At the HSE06 on r²SCAN geometries level, an O atom (neighbours Zn at 1.96 Å (which has 4 O), Zn at 2.05 Å (4 O), In at 2.19 Å (6 O), In at 2.51 Å (5 O); 3.38 Å from the defect) at an O vacancy (charge +1; the missing O was bonded to 3 In; nearest metals In at 1.9 Å, In at 2.0 Å, In at 2.6 Å, Ga at 2.9 Å and In at 3.1 Å) in amorphous InGaZnO4 of low density (5.53 g/cm³) (remark: not checked against measurements; a learned potential made the glass; this form is never the stable one in HSE06) shows an isotropic ¹⁷O hyperfine coupling of -66.7 MHz, a principal ¹⁷O hyperfine value (smallest in size) of -52.4 MHz, a principal ¹⁷O hyperfine value (middle in size) of -52.9 MHz and a principal ¹⁷O hyperfine value (largest in size) of -94.6 MHz.